[r²SCAN+rVV10] OH-terminated m-ZrO2(-111) (4.5 bridging OH nm⁻²), surface Zr atom (bonded to 6 O, and to F of the adsorbate; 1.5 Å below the adsorbate-free surface's top heavy atom; one of 2 alike) beside reacted ClF3 (split into ClF (on O) and 2 × F (on Zr)), at a coverage of 0.75/nm² (remark: other products may be lower): length of the shortest zirconium–oxygen bond = 2.08 Å, longest Zr–O bond length = 2.33 Å, d(Zr–F_ads) = 2.06 Å